First-principles data

compound & space group & system & method & remark & result \\
\hline
CrB-type ZrSi & - & (010) surface, slab: large & RPBE & - & H adsorption energy (RPBE) -0.29 eV; RPBE adsorption energy of OH -1.458 eV; H adsorption energy minus OH adsorption energy (RPBE) 1.17 eV \\
ScNi2As2 & P4/nmm & (112) surface, slab: large & RPBE & - & H adsorption energy (RPBE) -0.59 eV; Cl adsorption energy (RPBE) -1.58 eV; RPBE adsorption energy of H relative to that of Cl 0.99 eV \\
Pd8Pu & I4/mmm & (301) surface & RPBE & - & H adsorption energy (RPBE) -0.45 eV; S adsorption energy (RPBE) -1.298 eV; RPBE adsorption energy of H relative to that of S 0.85 eV \\
Zr2Sb & I4/mmm & (001) surface & RPBE & - & H adsorption energy (RPBE) 0.02 eV; Cl adsorption energy (RPBE) -1.86 eV; RPBE adsorption energy of H relative to that of Cl 1.89 eV \\
η-Cu3Ti3O & - & (111) surface & RPBE & - & H adsorption energy (RPBE) -0.85 eV \\
IrUSi & Pnma & (101) surface & RPBE & - & H adsorption energy (RPBE) -0.37 eV; RPBE adsorption energy of CO -1.351 eV; H adsorption energy minus CO adsorption energy (RPBE) 0.98 eV \\
Rh5FeSc2B2 & P4/mbm & (100) surface & RPBE & - & H adsorption energy (RPBE) -0.79 eV; S adsorption energy (RPBE) -2.571 eV; RPBE adsorption energy of H relative to that of S 1.78 eV \\
Rh5Ru4 & R-3m & (0001) surface, slab: large & RPBE & - & H adsorption energy (RPBE) -0.393 eV \\
CdTl2Te2 & Ibam & (010) surface & RPBE & relaxed again to a volume 15% larger than its try's & H adsorption energy (RPBE) 1.63 eV \\
FeB-type HfSi & - & (210) surface & RPBE & - & H adsorption energy (RPBE) -0.047 eV \\
RhTa & P4/mmm & (101) surface & RPBE & - & H adsorption energy (RPBE) -0.74 eV \\
CuGe2As3 & Cc & - & RPBE & - & H adsorption energy (RPBE) -0.42 eV; RPBE adsorption energy of OH -0.31 eV; H adsorption energy minus OH adsorption energy (RPBE) -0.11 eV \\
D019 Mn3Ga & P63/mmc & (10-10) surface & RPBE & - & H adsorption energy (RPBE) -0.37 eV; RPBE adsorption energy of OH -0.28 eV; H adsorption energy minus OH adsorption energy (RPBE) -0.09 eV \\
Fe5Si2B & I4/mcm & (101) surface, slab: large & RPBE & - & H adsorption energy (RPBE) -0.519 eV \\
Nb5Sb4 & I4/m & (001) surface, slab: large & RPBE & - & H adsorption energy (RPBE) -0.90 eV \\
ZrGe2 & Cmcm & (021) surface & RPBE & - & H adsorption energy (RPBE) 0.02 eV \\
AlBeB & F-43m & (111) surface & RPBE & - & H adsorption energy (RPBE) -0.46 eV \\
RhNi4Nb & Cm & (310) surface, slab: large & RPBE & - & H adsorption energy (RPBE) -0.56 eV; S adsorption energy (RPBE) -2.15 eV; RPBE adsorption energy of H relative to that of S 1.59 eV \\
CaCu5-type Fe5Y & - & (10-10) surface & RPBE & - & H adsorption energy (RPBE) -0.74 eV; N adsorption energy (RPBE) -1.52 eV; RPBE adsorption energy of H relative to that of N 0.78 eV \\
Ir5FeMg2B2 & P4/mbm & (110) surface & RPBE & - & H adsorption energy (RPBE) -0.76 eV; S adsorption energy (RPBE) -1.747 eV; RPBE adsorption energy of H relative to that of S 0.99 eV \\
W3Nb2Ta4 & P-3m1 & - & RPBE & - & H adsorption energy (RPBE) -0.84 eV \\
Ir3GdB2 & P6/mmm & (10-11) surface & RPBE & relaxed again to a c axis 7% longer than its try's & H adsorption energy (RPBE) -0.93 eV; S adsorption energy (RPBE) -2.067 eV; RPBE adsorption energy of H relative to that of S 1.14 eV \\
ZnNi2Tb2 & Immm & (001) surface & RPBE & - & H adsorption energy (RPBE) -0.32 eV \\
Zr8O2N3 & R-3m & (01-12) surface & RPBE & - & H adsorption energy (RPBE) -0.68 eV; O adsorption energy (RPBE) -2.65 eV; RPBE adsorption energy of H relative to that of O 1.97 eV \\